| formula | space group | theory | result |
|---|---|---|---|
| Ca3C3Se | P-6m2 | DFT (r2SCAN) | electron density-of-states effective mass 3.9 m_e; effective density of states at the conduction band edge at 300 K 2e+20 cm⁻³; energy difference between the first and second conduction bands 0.83 eV; hole effective mass 0.84 m_e; DOS effective mass m*_DOS (holes) 1.3 m_e; 300 K effective density of valence-band states N_V 3.5e+19 cm⁻³ |
| Rb2EuI4 | Pbam | r2SCAN+rVV10 | electron density-of-states effective mass 0.35 m_e; effective density of states at the conduction band edge at 300 K 5.2e+18 cm⁻³; energy of the next same-spin conduction band above the lowest conduction band 0.12 eV; ΔE from CBM to opposite-spin CBM 0.26 eV; DOS effective mass m*_DOS (holes) 33 m_e; 300 K effective density of valence-band states N_V 4.8e+21 cm⁻³ |